Calculated properties

## La₃FeC₃ (100) surface in No. 63, 8.6 Å thick layer
HSE03 results
remark: doubtful
work function: 2.54 eV